r²SCAN, for the best-conducting or the mean polarisation predicts that antiperovskite SnY3C (remark: above a zero of ε1 at 0.63 eV that is too damped to count) has a ħω_p of the lowest plasmon (most conductive polarisation or polarisation average) of 10.20 eV.

r²SCAN+rVV10, for the best-conducting or the mean polarisation predicts that Cu2CaSi2 in I4/mmm has a ħω_p of the lowest plasmon (most conductive polarisation or polarisation average) of 15.19 eV.

r²SCAN, for the best-conducting or the mean polarisation predicts that CaMgAg in Pnma (remark: above a zero of ε1 at 4.93 eV that is too damped to count) has a ħω_p of the lowest plasmon (most conductive polarisation or polarisation average) of 8.98 eV.

r²SCAN, for the best-conducting or the mean polarisation predicts that In4HgPd5 in R-3m has a ħω_p of the lowest plasmon (most conductive polarisation or polarisation average) of 11.29 eV.

r²SCAN, for the best-conducting or the mean polarisation gives NiLiGe2 in Pbam (wavelength: 800, thickness: 10) a ħω_p of the lowest plasmon (most conductive polarisation or polarisation average) of 17.66 eV.

r²SCAN, for the best-conducting or the mean polarisation predicts that Sn2In2PtNi in P-4m2 (remark: above a zero of ε1 at 1.70 eV that is too damped to count) has a ħω_p of the lowest plasmon (most conductive polarisation or polarisation average) of 13.61 eV.

PBEsol, for the best-conducting or the mean polarisation predicts that Cu2BaP2 in I4/mmm (wavelength: 800, thickness: 10) has a ħω_p of the lowest plasmon (most conductive polarisation or polarisation average) of 1.65 eV.

PBE, for the best-conducting or the mean polarisation predicts that KTe3 in Cmcm (wavelength: 633, thickness: 10) has a ħω_p of the lowest plasmon (most conductive polarisation or polarisation average) of 4.25 eV.

r²SCAN, for the best-conducting or the mean polarisation predicts that Mo3Sc2Ge4 in Pnma (remark: above a zero of ε1 at 0.15 eV that is too damped to count) has a ħω_p of the lowest plasmon (most conductive polarisation or polarisation average) of 19.55 eV.

r²SCAN, for the best-conducting or the mean polarisation gives Hg2AuSbF6 in R-3 (wavelength: 633, thickness: 10) a ħω_p of the lowest plasmon (most conductive polarisation or polarisation average) of 3.27 eV.

r²SCAN, for the best-conducting or the mean polarisation predicts that In4PdCa in Cmcm has a ħω_p of the lowest plasmon (most conductive polarisation or polarisation average) of 11.51 eV.

r²SCAN, for the best-conducting or the mean polarisation predicts that IrHg3F6 in P-31m has a ħω_p of the lowest plasmon (most conductive polarisation or polarisation average) of 3.24 eV.

r²SCAN, for the best-conducting or the mean polarisation predicts that Pb3PtPd2Lu3 in P-62m has a ħω_p of the lowest plasmon (most conductive polarisation or polarisation average) of 13.53 eV.

r²SCAN, for the best-conducting or the mean polarisation gives MnP-type PdGe a ħω_p of the lowest plasmon (most conductive polarisation or polarisation average) of 17.84 eV.

r²SCAN, for the best-conducting or the mean polarisation gives LuB6 in Pm-3m a ħω_p of the lowest plasmon (most conductive polarisation or polarisation average) of 1.91 eV.

r²SCAN, for the best-conducting or the mean polarisation predicts that BaPtGe in P213 has a ħω_p of the lowest plasmon (most conductive polarisation or polarisation average) of 10.74 eV.

r²SCAN+rVV10, for the best-conducting or the mean polarisation gives Ti2CBr2 in P-3m1 a ħω_p of the lowest plasmon (most conductive polarisation or polarisation average) of 1.61 eV.

PBEsol, for the best-conducting or the mean polarisation predicts that CuLaSb2 in P4/nmm (wavelength: 633, thickness: 10) has a ħω_p of the lowest plasmon (most conductive polarisation or polarisation average) of 14.18 eV.

PBEsol, for the best-conducting or the mean polarisation gives AcAl2Si2 in I4/mmm (wavelength: 555, thickness: 10) a ħω_p of the lowest plasmon (most conductive polarisation or polarisation average) of 13.62 eV.

PBEsol, for the best-conducting or the mean polarisation predicts that AlSc2Si3 in Amm2 (wavelength: 633, thickness: 10) has a ħω_p of the lowest plasmon (most conductive polarisation or polarisation average) of 16.41 eV.

r²SCAN, for the best-conducting or the mean polarisation predicts that Cu2BaSb2 in P4/nmm has a ħω_p of the lowest plasmon (most conductive polarisation or polarisation average) of 12.37 eV.

r²SCAN, for the best-conducting or the mean polarisation predicts that Co2YB2 in I4/mmm (remark: above a zero of ε1 at 0.91 eV that is too damped to count) has a ħω_p of the lowest plasmon (most conductive polarisation or polarisation average) of 14.41 eV.

PBEsol, for the best-conducting or the mean polarisation predicts that CsCl-type LuPd in Pm-3m (wavelength: 633, thickness: 10) has a ħω_p of the lowest plasmon (most conductive polarisation or polarisation average) of 10.88 eV.

r²SCAN, for the best-conducting or the mean polarisation predicts that HgPdNb6 in Pm-3 (wavelength: 633, thickness: 10) has a ħω_p of the lowest plasmon (most conductive polarisation or polarisation average) of 20.44 eV.

r²SCAN, for the best-conducting or the mean polarisation predicts that SrAu2Al2 in P4/nmm has a ħω_p of the lowest plasmon (most conductive polarisation or polarisation average) of 8.48 eV.

r²SCAN, for the best-conducting or the mean polarisation gives Pd2Sr in P6_3/mmc (remark: above a zero of ε1 at 0.40 eV that is too damped to count) a ħω_p of the lowest plasmon (most conductive polarisation or polarisation average) of 8.23 eV.

r²SCAN, for the best-conducting or the mean polarisation predicts that LuRe2Si2 in I4/mmm (remark: above a zero of ε1 at 1.47 eV that is too damped to count) has a ħω_p of the lowest plasmon (most conductive polarisation or polarisation average) of 21.02 eV.

r²SCAN, for the best-conducting or the mean polarisation gives Li2In3 in P4/nmm a ħω_p of the lowest plasmon (most conductive polarisation or polarisation average) of 11.46 eV.

PBEsol, for the best-conducting or the mean polarisation gives Th2BiN2 in I4/mmm (wavelength: 633, thickness: 10) a ħω_p of the lowest plasmon (most conductive polarisation or polarisation average) of 1.54 eV.

r²SCAN, for the best-conducting or the mean polarisation gives ZrFe2Si2 in I4/mmm (remark: above a zero of ε1 at 0.60 eV that is too damped to count) a ħω_p of the lowest plasmon (most conductive polarisation or polarisation average) of 19.11 eV.

PBEsol, for the best-conducting or the mean polarisation predicts that BaTl2Bi in Fm-3m (wavelength: 300, thickness: 10) (remark: above a zero of ε1 at 1.32 eV that is too damped to count) has a ħω_p of the lowest plasmon (most conductive polarisation or polarisation average) of 10.21 eV.

r²SCAN, for the best-conducting or the mean polarisation predicts that Pd2SrSi2 in I4/mmm has a ħω_p of the lowest plasmon (most conductive polarisation or polarisation average) of 14.33 eV.